Computed values

formula & symmetry & case & theory & remark & result \\
\hline
B1 Ga1 N2 & #156 & biaxially strained by +1.6% in the (0001) plane, cell otherwise fixed & r2SCAN meta-GGA & - & mean distance to the closest neighbouring atom 1.679 Å; shortest B–neighbor distance in the first coordination shell 1.505 Å; maximum first-shell B–neighbour separation r$_{max}$ 1.535 Å \\
SrGaNO2 & P4/mmm & on the lattice of SrFeNO2 & GGA-PBE & - & mean distance to the closest neighbouring atom 2.055 Å; average nearest-neighbor distance at the 6-coordinate Ga site 1.931 Å \\
B3 beryllium selenide & - & shear strain of +1.5% between the [110] and [001] directions & GGA-PBEsol & - & mean distance to the closest neighbouring atom 2.215 Å; shortest Be–neighbor distance in the first coordination shell 2.215 Å; maximum first-shell Be–neighbour separation r$_{max}$ 2.232 Å \\
ScSi2NbO8 & I-4m2 & +3.6% biaxial strain in the (001) plane, other dimensions held & GGA-PBE & - & mean distance to the closest neighbouring atom 1.753 Å; shortest Nb–neighbor distance in the first coordination shell 2.152 Å; maximum first-shell Nb–neighbour separation r$_{max}$ 2.188 Å \\
ordered Cd$_{0.75}$Zn$_{0.25}$Se & #215 & keeping the Cd$_3$ZnS$_4$ lattice & GGA-PBE & - & mean distance to the closest neighbouring atom 2.454 Å; average nearest-neighbor distance at the 4-coordinate Se site 2.519 Å \\
manganese nickel arsenide (MnNiAs$_2$) & #164 & biaxially strained by -3.6% in the (0001) plane, cell otherwise fixed & GGA-PBE & not the ground state & mean distance to the closest neighbouring atom 2.393 Å; shortest Ni–neighbor distance in the first coordination shell 2.381 Å; maximum first-shell Ni–neighbour separation r$_{max}$ 2.705 Å \\
tin bismuth telluride (SnBi$_2$Te$_4$) & #119 & keeping the GeBi$_2$Te$_4$ lattice & GGA-PBEsol & - & mean distance to the closest neighbouring atom 3.024 Å; average nearest-neighbor distance at the 6-coordinate Sn site 3.037 Å \\
ordered Zn$_2$Ge$_{0.5}$Si$_{0.5}$O$_4$ & #82 & shear strain of +3.6% between the [001] and [100] directions & GGA-PBEsol & - & mean distance to the closest neighbouring atom 1.777 Å; shortest Zn–neighbor distance in the first coordination shell 1.947 Å; maximum first-shell Zn–neighbour separation r$_{max}$ 1.987 Å \\
copper indium diselenide (CuInSe$_2$) & #122 & keeping the CuInS$_2$ lattice & GGA-PBE & - & mean distance to the closest neighbouring atom 2.370 Å; average nearest-neighbor distance at the 4-coordinate Se site 2.427 Å \\
Ti2S2SeTe & P3m1 & on the lattice of Sn2S2SeTe & PBE+D3(BJ) & - & mean distance to the closest neighbouring atom 2.561 Å; average nearest-neighbor distance at the 6-coordinate Ti site 2.610 Å \\
Mo1 O6 Te1 & #123 & keeping the WMoO$_6$ lattice & GGA-PBEsol & - & mean distance to the closest neighbouring atom 1.895 Å; average nearest-neighbor distance at the 6-coordinate Te site 1.904 Å \\
Bi2 P2 Te3 & #166 & keeping the Bi$_2$P$_2$Se$_3$ lattice & GGA-PBEsol & - & mean distance to the closest neighbouring atom 2.851 Å; average first-shell bond length around the Te site 2.706 Å \\